DFT results

crystal & symmetry & system & functional & energy of formation [eV per atom] \\
\hline
hexagonal Ga2Co3Sr & No. 191 & - & r²SCAN & -0.07 \\
SrMn2Sb2 & I41md & - & r²SCAN & -0.66 \\
tetragonal Bi2GdO4Cl & No. 123 & - & r²SCAN & -2.19 \\
tetragonal Sn2Ni2FeTi2 & No. 122 & - & GGA-PBE & -0.38 \\
rhombohedral CdAg2BaSb2 & No. 166 & - & r²SCAN+rVV10 & -0.36 \\
tetragonal AlCs2F7 & No. 123 & - & r²SCAN & -2.82 \\
trigonal Pt2HgS3 & No. 164 & - & r²SCAN & -0.45 \\
triclinic Au2MgF8 & No. 2 & - & r²SCAN & -1.90 \\
triclinic Mo2SeI2 & No. 1 & spin polarization neglected & r²SCAN & -0.47 \\
cubic NiTcTi2 & No. 225 & - & r²SCAN & -0.50 \\
orthorhombic Sn2Ni2Ba & No. 63 & - & r²SCAN & -0.41 \\
orthorhombic Ce2B3C2 & No. 65 & - & GGA-PBE & -0.46 \\
zircon-type GdAsO4 & - & - & r²SCAN & -2.57 \\
NaCu3O4 & Pm-3n & - & r²SCAN & -0.93 \\
monoclinic NaRbSi2H6 & No. 8 & - & r²SCAN & -0.14 \\
Ca3Ni9Zn4In2 & Amm2 & - & r²SCAN & -0.24 \\
monoclinic SnPbCs2 & No. 5 & - & r²SCAN+rVV10 & -0.35 \\
tetragonal Na2RbBP2 & No. 139 & - & r²SCAN+rVV10 & -0.50 \\
tetragonal BiTl4O2F3 & No. 129 & - & r²SCAN+rVV10 & -1.52 \\
GdBi2O4Br & P4/mmm & - & HSE & -1.98 \\
KNbWO6 & Pmn21 & - & r²SCAN & -2.56 \\
tetragonal TaScC2 & No. 141 & - & GGA-PBE & -0.68 \\
BaPd3O6 & C2/m & - & r²SCAN+rVV10 & -1.02 \\
cubic Ag3O4 & No. 225 & - & r²SCAN & 0.05 \\